Computed values

## In2GaAlSb4 (space group #8)
revPBE results
remark: doubtful: it includes the strain energy of another functional's geometry
formation energy: -0.16 eV/atom

## CdSn5Se6 (space group #25)
rVV10 results
formation energy: -0.47 eV/atom

## W2Ta2STe7 (space group Cm)
DFT (LDA) results
remark: doubtful: it includes the strain energy of another functional's geometry
formation energy: -0.30 eV/atom

## Cu3Ag3Sn2 (space group R3m)
RPBE results
remark: doubtful: it includes the strain energy of another functional's geometry
formation energy: 0.11 eV/atom